LAK on r2SCAN geometries predicts that an O atom (bonded to 1 Ga and 3 Zn; 2.26 Å from the defect) at an O vacancy (charge +2; the missing O was bonded to 1 Ga and 2 Zn; nearest metals Zn at 1.7 Å, Ga at 2.6 Å, Zn at 3.1 Å, Zn at 3.2 Å and Ga at 3.3 Å) in amorphous ternary oxide containing gallium and zinc in a mole ratio of 1 to 2 (remark: such values missed their lab check; a learned potential made the glass; the sign means little, as η is near 1) has a ¹⁷O QCC (C_Q) of -1.21 MHz.
HSE06 predicts that substitutional Si on the P site in zinc blende GaP (charge 0, spin 1/2, about Cs symmetry, nucleus: Ga with 3 P at 2.34 to 2.36 Å and 1 Si at 2.45 Å, 2.45 Å from the atom with the most spin) (remark: probably depends on the cell's size; sensitive to the k-mesh) has a Voronoi atomic spin population ρ of 0.104 electrons, a Ns↑ − Ns↓ in the atom's PAW sphere of 0.004 electrons, an integrated p spin density inside the atomic PAW sphere of 0.093 electrons and a d contribution to the site's PAW-sphere spin magnetisation of 0.016 electrons.
r2SCAN+rVV10 predicts that the reaction HCl(g) → HCl(surface, split or whole) on 1.5 nm⁻² HCl adsorbed on β-Si3N4(10-10) with 4.5 nm⁻² NH2 and 4.5 nm⁻² NH (lateral cell area of 1.32 nm²) (remark: not checked against measurements) has an integral reaction energy at this coverage, averaged from zero coverage of -1.42 eV and a mean reaction energy between 0.8 nm⁻² and this coverage of -1.32 eV.
r2SCAN gives the V_GaH_2 complex near the Al2SiO5/GaN(0001) interface (interface 1 (Al2SiO5 on Ga-polar GaN(0001)), 3.5 Å into the GaN) (remark: one site in one model; a metastable level in HSE06; the same calculation in HSE06 missed its lab check) an ε(0/-1) − E_VBM, GaN of 0.83 eV.
PBE0-D3(BJ)/SMD//B3LYP-D4 gives H3O⁺-assisted Si–O bond cleavage by H3PO4 in the low-k organosilicate cluster model Si(OSiH3)(CH3)2-OSiH3 in aqueous solution (1 M pre-complexed etchant, +3 explicit H2O, associative route) (remark: this method missed its lab check; the change with temperature is unreliable) a log10 of the Eyring rate constant per bond (s⁻¹) at 80 °C and 1 M preassociated etchant of -1.4 and a log10 of the Eyring rate constant per bond (s⁻¹) at 160 °C and 1 M preassociated etchant of -0.6.
harmonic transition-state theory on optB88-vdW//rev-vdW-DF2 gives CH3CHCHC* → CH2CHCHC* + H* on Si-terminated HfSi(210) (b < c < a) (remark: the same calculation in rev-vdW-DF2 missed its lab check on barriers) a log10 of the forward rate constant in s⁻¹ at 200 °C of 3.8, a log10 of the forward rate constant in s⁻¹ at 300 °C of 5.3, a log10 of the forward rate constant in s⁻¹ at 400 °C of 6.3 and a log10 of the reverse rate coefficient in s⁻¹ per surface site at 300 °C, for unit coverages of the reacting species of 7.7.
r2SCAN ΔSCF on r2SCAN+rVV10 geometries gives a C atom (bonded to 3 H and S) of intact adsorbed MeSH on bare anatase TiO2(101) (coverage 0.86 per nm²) (remark: its lab check passed, but had no case like this) a C 1s BE (vs. E_vac of the adsorbate-free surface, one-point calibration to experiment) of 291.09 eV.
PBEsol on r2SCAN+rVV10 geometries gives a free-standing (011) slab of polar orthorhombic (Pca21) HfO2 with 12 cation layers (polar axis along c, 3 H2O adsorbed on each surface and 1 H⁺ transferred from the positive to the negative surface per 37 Å² cell) (remark: not checked against measurements; the bare film is only metastable) an energy change per cell on H2O uptake, relative to the bare film (negative if favourable) of -10.027 eV.
r2SCAN+rVV10 gives SrO-ended tetragonal SrTiO3(001) after HCl adsorption at 14.9 per nm² on the bare surface (lateral cell area of 1.21 nm²) (remark: a lower structure may exist; a rebuilt layer, which a real surface needn't reach; from a provisional projection) a mean ICOHP in the starting surface of the titanium–oxygen back bonds that remain intact, surface Ti subsequently bonded to 1 added Cl of -4.44 eV and a mean ICOHP of the intact Ti–O back bonds after modification, for surface Ti bonded to 1 added Cl of -4.60 eV.
LAK ΔSCF on r2SCAN geometries gives a Ga atom (with a share of the trapped electrons; neighbours O at 1.88, 1.92 and 2.06 Å; nearest metal Ga at 2.47 Å; 1.7 Å from the defect) at an O vacancy holding one H (charge -1; as H on metal; the missing O was bonded to 2 Ga and 1 Zn; nearest metals Ga at 1.3 Å, Ga at 1.7 Å, Zn at 2.1 Å, Ga at 3.0 Å and Ga at 3.5 Å) in amorphous InGaZnO_x (In/Ga/Zn molar ratio 1/4/1) (remark: not checked against measurements; a learned potential made the glass; metals trap two of the electrons, and in HSE06 such forms are almost never as stable as charge +1; without the cell's charged background, about 0.2 eV higher per unit of positive charge) a ΔBE(Ga 2p) relative to the Ga mean in the defect-free film of -0.60 eV.
r2SCAN gives C on Si's site next to C on Si's site in 3C-SiC in F-43m (3C polytype, charge +1, Cs symmetry, atom: the defect's C with the shorter distance to its nearest C, with 3 C as neighbours) an on-site force constant along the stiffest axis (all other atoms fixed) of 29.9 eV/Å², an intermediate principal value of the onsite force-constant tensor Φii (all other atoms clamped) of 29.2 eV/Å² and a self-force constant along the softest principal axis with the rest of the lattice frozen of 15.4 eV/Å².
rev-vdW-DF2 predicts that the band of the antisymmetric C-H stretch of CH3 bonded to N (the higher in wavenumber of 2 such; 5 modes per cell) at the reacting site after the step O-H* + HfCp(NMe2)3 → O-Hf(NMe2)3* + CpH on α-cristobalite SiO2(101) surface with 4.9 single silanol groups per nm² (lateral cell size 1.6 nm²) (remark: such values missed their lab check in r2SCAN+rVV10; the product may have lower forms) has an intensity-weighted average harmonic wavenumber of 2987 cm⁻¹.
r2SCAN+rVV10 predicts that a single S adatom on monolayer WSe2 has a shortest distance to an Se atom at the transition state of the lowest-barrier hop of 2.70 angstrom, a saddle-point height over the outermost atom of the clean surface, lowest-energy hopping path of 2.42 angstrom, a Bader charge in the transition state (TS) of the easiest hop of -0.21 e and an abs(μ_spin) on the adatom (Hirshfeld, easiest-hop saddle) of 1.52 Bohr magnetons.
r2SCAN ΔSCF on r2SCAN+rVV10 geometries predicts that an In atom (in C2H6In; bonded to 2 C, and to Br of the surface) of reacted InMe3 (split into C2H6BrIn (with Br from the slab, with no bond to the surface) and CH3 (on Si)) on Br-covered Si(100)-p(2×1) with all dimers doubly occupied (one Br per dimer Si) (adsorbed at a surface density of 0.85 × 10¹⁴ per cm²) (remark: its lab check passed, but had no case like this; its calibration, in a metal, may not carry over; other products may be lower) has an In 3d5/2 BE (vs. E_vac of the adsorbate-free surface, one-point calibration to experiment) of 449.89 eV.
HISS gives H_i near the Al2O3/InP(001) interface with In termination (1.5 Å into the InP from interface 2, the lower cation-terminated (001) face of InP against Al2O3, bonded to 1 P at charge +1, bonded to 2 In at charge -1) (remark: one site in one model; shallow levels aren't counted) a q (E_VBM ≤ EF ≤ E_CBM, InP) of 1 e.
r2SCAN gives Ag segregated to a substitutional site at the Σ5 (310)[001] STGB in fcc Cu (0.20 nm² of boundary per Ag atom, tensile test along the boundary normal at T = 0 K, in-plane lattice constants held fixed, 40-site bicrystal, shortest in-plane dimension 3.6 Å, boundary separation 12 Å, zero strain at the length of the solute-free bicrystal) (remark: not fully relaxed) a distance from the center of the largest void to the nearest nucleus at 18% strain of 2.6 angstrom and a maximum lateral displacement between neighbouring atoms at 18% strain of 0.4 angstrom.
rev-vdW-DF2 gives the overall reaction 4 TiF4(g) + 6 SiH2I2(g) → TiSi2(s) + 3 TiI4(g) + 4 SiF4(g) + 6 H2(g) (remark: this method missed its lab check, putting depositions too far uphill) a reaction energy from total electronic energies of -5.33 eV, a free energy of reaction, ΔGr, at 200 °C and a partial pressure of 1 bar for each gas of -5.97 eV, a free energy of reaction, ΔGr, at 300 °C and a partial pressure of 1 bar for each gas of -6.08 eV and a free energy of reaction, ΔGr, at 400 °C and a partial pressure of 1 bar for each gas of -6.22 eV.
r2SCAN predicts that an O vacancy near the interface of SiO2 on the (0001) and (000-1) faces of 4H-SiC (5.2 Å into the amorphous SiO2 from interface 1, the Si face, (0001), of 4H-SiC against SiO2, total charge 0, reaction: Si-Si + NH3 → Si-NH2 + H-Si) (remark: one path at one site in one model; an end point may not be fully relaxed; more than one step, with one saddle converged; not checked against measurements) has a reverse activation energy of 2.35 eV.
ωB97M-V/SMD//B3LYP-D4 with no outer waters gives the dication [Ce(C3H5O3)(H2O)7]²⁺ in water (tricapped trigonal prismatic, doublet, ligand bound by 1 alcohol OH and 1 carboxyl O, protonated at coordinated alcohol O; ligand, in any protonation state: L-lactate) an IAO-derived charge on the cerium atom of 1.45 e, an intrinsic atomic orbital charge on the L-lactate ligand of -0.55 e, a ⟨q_IAO⟩ of the H₂O ligands of 0.16 e, a most positive IAO partial charge among the hydrogen atoms of 0.427 e and a spin population at the Ce center of 1.01.
HSE06-D3(BJ) on r2SCAN+rVV10 geometries gives a bilayer of BiTeI (I-Bi-Te from the bottom) on BiTeI (Te-Bi-I from the bottom) midway between AbC AbC and AbC BcA stacking (stacking sequence read from the bottom up, capital letters denote anions) (remark: not checked against measurements; sensitive to the layer spacing, which this method didn't relax) a bilayer energy minus that of the AbC AbC stacking sequence of 28.78 meV per unit cell.
LC-ωPBE-D3(BJ)/SMD//B3LYP-D4 gives HF2⁻-mediated Ta–O bond scission in the Ta2O5 model cluster TaO(OH)2-OTaO(OH)2 in water (2 added explicit waters, c(etchant) = 1 mol/L, via initial addition of the new group to the metal) (remark: this method missed its lab check; in ωB97M-V/SMD it lies below a neighboring minimum, so is no barrier from that side; includes the metal's uptake of water; the metal may hold too few waters; forms with a further bridge, which can be much lower, were left out) a ΔG‡(TS1) vs. separated reactants (Ta–F formation + H transfer, 25 °C) of -40.1 kJ mol⁻¹.
DD-r2SCAN gives substitutional Te on the O site in alpha-Al2O3 (spin state with total moment 1 μB for defect charge +3 and 0 μB for defect charge +2, metastable form of the defect at charge +3) (remark: one charge is never the lowest (negative U); such values missed their lab check) a vertical luminescence energy for conduction-band electron capture, initial defect charge +3 of 5.51 eV, a vertical photoionization energy for electron emission from charge state +2 of 8.39 eV, a vertical luminescence energy for valence-band hole capture, initial defect charge +2 of 1.76 eV and a vertical photoionization energy for hole emission from charge state +3 of 4.64 eV.
PBEsol ΔSCF on r2SCAN+rVV10 geometries gives a Se atom (bonded to 2 H, and to 2 Mo of the surface) of intact adsorbed H2Se on pristine Mo(110) (adsorbed at a surface density of 0.89 × 10¹⁴ per cm²) (remark: its lab check passed, but had no case like this; its calibration, in a metal, may not carry over; at best metastable, as a reacted form is lower) a Se 3d5/2 BE (vs. EF, one-point calibration to experiment) of 55.92 eV.
harmonic transition-state theory on optB88-vdW//rev-vdW-DF2 gives NH2* → NH* + H* on Si-terminated tetragonal MoSi2(112) with 16.9 preadsorbed Si atoms/nm² (simulation cell of 1.24 nm² in the surface plane) (remark: the same calculation in rev-vdW-DF2 missed its lab check on clean surfaces' barriers; the surface itself rearranges; the layer rearranges into a lower form than its reference; the layer has a lower arrangement that the search missed; counts from the reactant's rearranged layer) a log10 of the forward rate constant in s⁻¹ at 200 °C of 1.2, a log10 of the forward rate constant in s⁻¹ at 300 °C of 3.3 and a log10 of the forward rate constant in s⁻¹ at 400 °C of 4.7.